SiHCl(ads) → SiCl(ads) + H(ads) on Si-terminated NiSi2(111) was studied in RPBE//rev-vdW-DF2, where its Ea from the adsorbed reactant equals 0.38 eV.

Within r2SCAN+rVV10//rev-vdW-DF2, the reaction SiI3N(C(CH3)(NCH3))(CH3)* → Me-amd* + SiI3* on Ni-terminated δ-Ni2Si(100) (axes b < a < c) (Me-amd: N,N'-dimethylacetamidinate) (remark: the same calculation in rev-vdW-DF2 missed its lab check; a lower, chelated state may have been missed; the path may rise further; only an estimate, as no saddle converged; further bonds break past the saddle) is found to have an Ea from the adsorbed reactant of 0.09 eV.

Within r2SCAN+rVV10//rev-vdW-DF2, the reaction Al(N(CH3)2)(CH3)2* → Al(CH3)2* + N(CH3)2* on Mo(111) (remark: the same calculation in rev-vdW-DF2 missed its lab check; only an estimate, as no saddle converged) is found to have an Ea from the adsorbed reactant of 0.62 eV and a transition-state energy relative to the gas-phase reactant of -3.47 eV.

Within optB88-vdW//rev-vdW-DF2, the reaction Rh(Me-amd)* → Rh* + Me-amd* on Al/Rh-terminated RhAl(110) (Me-amd: N,N'-dimethylacetamidinate) (remark: the same calculation in rev-vdW-DF2 missed its lab check) is found to have an Ea from the adsorbed reactant of 0.07 eV.